- SnGeTe$_{2}$ [Pm]: MS1 calculated energy of the lowest unoccupied state relative to the highest occupied state 0.175 eV
- InGa$_{4}$N$_{5}$ [Cm], Mn$_\text{Ga}$ (site 3 of 4), substituted fraction x = 1/12: DFT-LDA (remark: doubtful) calculated energy of the lowest unoccupied state relative to the highest occupied state 0.029 eV
- Sc$_{2}$GeSb$_{2}$Te$_{7}$ [P$\bar{3}$m1], Br$_\text{Te}$ (next to 3 Sc), substituted fraction x = 1/21: r²SCAN+rVV10 calculated energy of the lowest unoccupied state relative to the highest occupied state 0.000 eV
- La2ZrTiO7 [Imma], neutral La-on-Zr antisite, 44-atom cell: HSE06 hybrid DFT (remark: doubtful: the k-points may have missed a band edge, or a crossing of bands) calculated energy of the lowest unoccupied state relative to the highest occupied state 0.172 eV